First-principles data

[DFT (r2SCAN)] SrMgGe in Pnma, no. 62: me* along b = 0.12 m_e, effective electron mass in the c direction = 0.78 m_e, electron m* (∥ a) = 0.95 m_e
[DFT (r2SCAN)] TiMoGaC in P6_3mc, no. 186: modulus of rigidity = 122 GPa, E = 300 GPa, Poisson's ratio σ = 0.23, theoretical density = 7.06 g cm⁻³, bulk modulus (K) = 183 GPa, universal anisotropy factor AU = 0.12
[DFT (r2SCAN)] Sc6C2NS3 in C2/m, no. 12: ε1 at 633 nm = 12, imaginary part of the dielectric constant at a wavelength of 633 nm = 3.3
[DFT (r2SCAN)] Ta2VPtN in P4/mmm, no. 123: bare Drude plasma energy = 3.87 eV, minimum unscreened plasma energy over polarizations = 3.41 eV, lowest plasmon frequency = 14.07 eV, fraction of incident sunlight absorbed by an opaque specimen = 44 %, daylight transmission at 10 nm thickness = 19 %, width of the energy range where the principal components of Re ε differ in sign = 0.00 eV
[DFT (r2SCAN)] PbDyCuSe3 in Pnma: single-crystal elastic constant C44 = 32.2 GPa, single-crystal elastic constant C55 = 15.6 GPa, single-crystal elastic constant C66 = 25.8 GPa
[r2SCAN+U] SrLaFeVO6 in P1: formation enthalpy = -2.88 eV per atom
[r2SCAN+rVV10] Bi2O3 in Pbcn, no. 60: average electron effective mass = 0.90 m_e
[r2SCAN+rVV10] PaHTeSe in R3m, no. 160: formation enthalpy = -1.11 eV per atom